Calculations on PbGe4Se5 (space group Immm) with r2SCAN (remark: doubtful: the gap is so narrow that the bands may be crossed or inverted) yield a computed electronic band gap of 0.06 eV. With r2SCAN, we obtain for HfAgSiAs (space group P4/nmm) a mean density of states in a window of roughly ±0.2 eV centred on EF of 0.188 states/eV per atom.